DFT results

| Crystal | Space group | Theory | Result |
|---|---|---|---|
| AgThPO | P4/nmm | r2SCAN + SOC | valence spin splitting 0.00 meV; valence spin splitting coefficient α 0.00 eV Å; conduction spin splitting 0.00 meV; conduction spin splitting coefficient α 0.00 eV Å |
| Al2(HPO3)3 | P63/m | r2SCAN + SOC | valence spin splitting 0.00 meV; valence spin splitting coefficient α 0.00 eV Å; conduction spin splitting 0.00 meV; conduction spin splitting coefficient α 0.00 eV Å |
| C6H10N4O | P-1 | r2SCAN + SOC | valence spin splitting 0.00 meV; valence spin splitting coefficient α 0.00 eV Å; conduction spin splitting 0.00 meV; conduction spin splitting coefficient α 0.00 eV Å |
| NbAgTl2S4 | Fddd | r2SCAN + SOC | valence spin splitting 0.00 meV; valence spin splitting coefficient α 0.00 eV Å; conduction spin splitting 0.00 meV; conduction spin splitting coefficient α 0.00 eV Å |
| AcGa3B4O12 | R32 | r2SCAN + SOC | valence spin splitting 1 meV; conduction spin splitting 0.00 meV |
| LaHAt2 | P63/mmc | r2SCAN + SOC | valence spin splitting 0.00 meV; valence spin splitting coefficient α 0.00 eV Å; conduction spin splitting 0.00 meV; conduction spin splitting coefficient α 0.00 eV Å |
| SrRbPSe4 | P21/m | r2SCAN + SOC | valence spin splitting 0.00 meV; valence spin splitting coefficient α 0.00 eV Å; conduction spin splitting 0.00 meV; conduction spin splitting coefficient α 0.00 eV Å |
| Cs2RbPaF8 | I-4m2 | r2SCAN + SOC | valence spin splitting 2 meV; conduction spin splitting 0.00 meV |
| TcBaLi3N3 | R-3 | r2SCAN + SOC | valence spin splitting 0.00 meV; valence spin splitting coefficient α 0.00 eV Å; conduction spin splitting 0.00 meV; conduction spin splitting coefficient α 0.00 eV Å |
| CsYTiSe4 | P21/m | r2SCAN + SOC | valence spin splitting 0.00 meV; valence spin splitting coefficient α 0.00 eV Å; conduction spin splitting 0.00 meV; conduction spin splitting coefficient α 0.00 eV Å |
| PdK2H6 | Fm-3m | r2SCAN + SOC | valence spin splitting 0.00 meV; valence spin splitting coefficient α 0.00 eV Å; conduction spin splitting 0.00 meV; conduction spin splitting coefficient α 0.00 eV Å |
| AlHg2KSe4 | I222 | r2SCAN + SOC | valence spin splitting 30 meV; valence spin splitting coefficient α 0.30 eV Å; conduction spin splitting 0.00 meV; conduction spin splitting coefficient α 0.09 eV Å |
| Cu3Na2RbP2 | R-3m | r2SCAN + SOC | valence spin splitting 0.00 meV; valence spin splitting coefficient α 0.00 eV Å; conduction spin splitting 0.00 meV; conduction spin splitting coefficient α 0.00 eV Å |
| Cs6H2BrF3 | C2/m | r2SCAN + SOC | valence spin splitting 0.00 meV; valence spin splitting coefficient α 0.00 eV Å; conduction spin splitting 0.00 meV; conduction spin splitting coefficient α 0.00 eV Å |
| NH4MgBr3 | P63 | r2SCAN + SOC | valence spin splitting 3 meV; conduction spin splitting 0.00 meV |
| Ac2NaCsO4 | Cmcm | r2SCAN + SOC | valence spin splitting 0.00 meV; valence spin splitting coefficient α 0.00 eV Å; conduction spin splitting 0.00 meV; conduction spin splitting coefficient α 0.00 eV Å |
| AgMgRhF6 | P-31c | r2SCAN + SOC | valence spin splitting 0.00 meV; valence spin splitting coefficient α 0.00 eV Å; conduction spin splitting 0.00 meV; conduction spin splitting coefficient α 0.00 eV Å |
| PdZnBi2O6 | R3 | r2SCAN + SOC | valence spin splitting 0.00 meV; conduction spin splitting 3 meV; conduction spin splitting coefficient α 0.18 eV Å |
| Na3AsF6 | P21/c | r2SCAN + SOC | valence spin splitting 0.00 meV; valence spin splitting coefficient α 0.00 eV Å; conduction spin splitting 0.00 meV; conduction spin splitting coefficient α 0.00 eV Å |
| BeBaBr4 | Pnna | r2SCAN + SOC | valence spin splitting 0.00 meV; valence spin splitting coefficient α 0.00 eV Å; conduction spin splitting 0.00 meV; conduction spin splitting coefficient α 0.00 eV Å |
| zinc nitrate | R-3 | r2SCAN + SOC | valence spin splitting 0.00 meV; valence spin splitting coefficient α 0.00 eV Å; conduction spin splitting 0.00 meV; conduction spin splitting coefficient α 0.00 eV Å |
| strontium metatantalate | P4/mmm | r2SCAN + SOC | valence spin splitting 0.00 meV; valence spin splitting coefficient α 0.00 eV Å; conduction spin splitting 0.00 meV; conduction spin splitting coefficient α 0.00 eV Å |
| C7H10Cl3NO4 | P31 | r2SCAN + SOC | valence spin splitting 1 meV; conduction spin splitting 2 meV |
| C7H7Br2N | P21/c | r2SCAN + SOC | valence spin splitting 0.00 meV; valence spin splitting coefficient α 0.00 eV Å; conduction spin splitting 0.00 meV; conduction spin splitting coefficient α 0.00 eV Å |